We ran r²SCAN hyperfine tensors in a cluster-correlation expansion on the negatively charged NV center with a side-site silicon atom in diamond strained by (−1%, −1%, 0%) with carbon-13 at 0.56% and silicon-29 at 10% abundance and found that its T_2,Ramsey is 2.99 µs and its spin coherence time T_2 is 1.71 ms.